DFT results

1. Al₅CoTa (#123), palladium substitutional on cobalt, 1 in 4: r²SCAN density of states N(E) averaged over approximately EF ± 0.4 eV 0.447 states/eV per atom
2. L12 Fe3Ga (Pm-3m), In substituting for Ga, 1 in 8: PBEsol+DMFT largest lasting magnetic moment of any d shell in the paramagnetic regime 1.820 μ_B, largest instantaneous d-shell magnetic moment 2.345 μ_B
3. WV₆Ge (#38), neutral germanium-on-vanadium antisite (site 3 of 4), 32-atom cell: r²SCAN density of states N(E) averaged over approximately EF ± 0.4 eV 0.924 states/eV per atom
4. TaTiCo6 (Cmmm): GGA-PBEsol net magnetic moment μ 0.6 μB per atom